DFT results

r²SCAN predicts that CaPt2In [P63/mmc] has an interband ε2 (3 eV) of 8.1 and an interband ε2 (5 eV) of 5.1.

r2SCAN+rVV10 predicts that Bi1 In2 Te1 [#166] has an interband ε2 (0.5 eV) of 31, an interband ε2 (0.75 eV) of 20, an interband ε2 (1 eV) of 12, an interband ε2 (1.25 eV) of 12, an interband ε2 (1.5 eV) of 21 and an interband ε2 (2 eV) of 37.

r²SCAN gives Hf3AuIn2 [P4/mmm] an interband ε2 (3 eV) of 14 and an interband ε2 (5 eV) of 12.

r²SCAN gives Pd2 Pt5 Sc1 [#139] an interband ε2 (0.5 eV) of 100, an interband ε2 (0.75 eV) of 71, an interband ε2 (1 eV) of 60, an interband ε2 (1.25 eV) of 51, an interband ε2 (1.5 eV) of 39 and an interband ε2 (2 eV) of 29.

r²SCAN predicts that Ag6 Mg8 Sn1 [#148] has an interband ε2 (0.5 eV) of 129, an interband ε2 (0.75 eV) of 55, an interband ε2 (1 eV) of 32, an interband ε2 (1.25 eV) of 27, an interband ε2 (1.5 eV) of 20 and an interband ε2 (2 eV) of 15.

r²SCAN predicts that Y2Zn5Si [Cmcm] has an interband ε2 (3 eV) of 16 and an interband ε2 (5 eV) of 8.6.

r²SCAN predicts that Cu1 P1 Ti1 [#62] has an interband ε2 (0.5 eV) of 63, an interband ε2 (0.75 eV) of 43, an interband ε2 (1 eV) of 33, an interband ε2 (1.25 eV) of 27, an interband ε2 (1.5 eV) of 24 and an interband ε2 (2 eV) of 14.

r²SCAN predicts that Sr2RhIrIn4 [Amm2] has an interband ε2 (3 eV) of 9.8 and an interband ε2 (5 eV) of 4.8.

r²SCAN predicts that Ge2 Ir1 Mg4 Pd1 [#187] has an interband ε2 (3 eV) of 12 and an interband ε2 (5 eV) of 7.4.

r2SCAN+rVV10 predicts that Ba2 Bi3 Pd4 Sn1 [#115] has an interband ε2 (3 eV) of 8.6 and an interband ε2 (5 eV) of 6.8.

r²SCAN predicts that Ca3Ag2AuIn3 [P-62m] has an interband ε2 (3 eV) of 7.7 and an interband ε2 (5 eV) of 3.7.

r²SCAN gives Cr1 Hf1 Si1 [#189] an interband ε2 (3 eV) of 16 and an interband ε2 (5 eV) of 9.8.